Calculated properties

At the transition-state theory on optB88-vdW//r2SCAN+rVV10 (no better than guessing on published processes) level, the initial uptake of HfCl4 after the inhibitor diethyl disulfide (100 Pa; a full layer wherever it stays) on bare ruthenium(0001) versus amorphous HfO2, OH coverage 6.7 nm⁻² (precursor partial pressure 10 Pa) (remark: r2SCAN+rVV10 missed its lab check on sticking probabilities; first steps on ideal surfaces, not a film's selectivity; one patch of a glass that a learned potential made; the limits are for a further step that takes 1 s or no time; this approach missed its lab check on selectivity; uptake on HfO2 may be too high; uptake on Ru(0001) is rough) shows a lower limit of log10 of the uptake rate on Ru(0001) over that on HfO2 (250 °C) of -7.4, a lower limit of log10 of the uptake rate on Ru(0001) over that on HfO2 (350 °C) of -8.9, a upper limit of log10 of the uptake rate on Ru(0001) over that on HfO2 (250 °C) of -5.7 and a upper limit of log10 of the uptake rate on Ru(0001) over that on HfO2 (350 °C) of -5.5.